DFT results

formula; symmetry; functional; result
CsRbCd2Br6; R32; r2SCAN+rVV10; magnetization M 0.00 μB/atom
Pd3Se2; R32; linear response in r2SCAN; total EPC strength 0.25
Tb3HfS6; P21/m; r2SCAN+rVV10; "ρ 6.88 g/cc; energy above the convex hull of competing phases 42 meV per atom; electronic DOS g(E_F) 0.26 per eV per atom"
Ta5Sn2Ge; I4/mcm; DFT-r2SCAN; volume per atom 18.1 Å3/atom